Calculated properties

| Compound | Space group | Functional | Electronic permittivity by r2SCAN |
|---|---|---|---|
| orthorhombic V2BaO6 | C222, No. 21 | r²SCAN | 3.60 |